First-principles data

La4AlTe3 in P2/c by r2SCAN+rVV10 => plasma frequency 2.40 eV, rms band velocity at the Fermi level 4.41 ×10⁵ m/s, product of resistivity and mean free path 38.7 ×10⁻¹⁶ Ω m², plasma frequency along the direction where it is lowest 2.27 eV, maximum plasma frequency 2.54 eV, resistivity–mean free path product along the best axis 34.7 ×10⁻¹⁶ Ω m²
orthorhombic MnRh$_{3}$ in Cmmm by r²SCAN => plasma frequency 4.96 eV, rms band velocity at the Fermi level 3.68 ×10⁵ m/s, product of resistivity and mean free path 8.42 ×10⁻¹⁶ Ω m², plasma frequency along the direction where it is lowest 4.67 eV, maximum plasma frequency 5.30 eV, resistivity–mean free path product along the best axis 8.18 ×10⁻¹⁶ Ω m²
hexagonal GdYAl$_{6}$ in P$\bar{6}$m2 by r²SCAN => plasma frequency 3.74 eV, rms band velocity at the Fermi level 5.82 ×10⁵ m/s, product of resistivity and mean free path 22.1 ×10⁻¹⁶ Ω m², plasma frequency along the direction where it is lowest 2.80 eV, maximum plasma frequency 5.12 eV, resistivity–mean free path product along the best axis 12.1 ×10⁻¹⁶ Ω m²
tetragonal AuSn$_{3}$P$_{2}$ in I4/mmm by r²SCAN => plasma frequency 6.98 eV, rms band velocity at the Fermi level 10.4 ×10⁵ m/s, product of resistivity and mean free path 11.0 ×10⁻¹⁶ Ω m², plasma frequency along the direction where it is lowest 5.80 eV, maximum plasma frequency 7.50 eV, resistivity–mean free path product along the best axis 9.86 ×10⁻¹⁶ Ω m²